Computed values

When the reaction O-H* + SiH3Me → O-SiH2Me* + H2 (SiH3Me = methylsilane) on amorphous Al2O3 with 7.2 OH/nm² (surface cell area 1.11 nm², p = 10 Pa) is calculated with transition-state theory on rev-vdW-DF2//r2SCAN+rVV10 (remark: this method missed its lab check on sticking probabilities; a higher saddle may lie on the way; includes a surface proton's move; one patch of a glass that a learned potential made; other bonds change too; the slab has a lower form), the Arrhenius activation energy of the reaction from the adsorbed state (250 °C) is 0.67 eV and the log10 of the rate constant of the reaction from the adsorbed state in s⁻¹ (250 °C) is 4.0.
When an In monovacancy (V(In)) in indium gallium zinc oxide (P2/m, No. 10) (Ga and Zn ordered in rows, charge 0, spin 1/2, on the In site with 6 O at a mean 2.19 Å, about C1 symmetry, nucleus: O with 1 O at 1.31 Å and 1 In at 2.41 Å, part of the defect and with the most spin) is calculated with PBEsol on HSE06 geometries (remark: the state is in doubt), the isotropic ¹⁷O hyperfine coupling a is -23.2 MHz, the axial ¹⁷O hyperfine coupling b (A∥ = a + 2b) is -78.0 MHz and the net spin on the atom (in its Voronoi cell) is 0.461 electrons.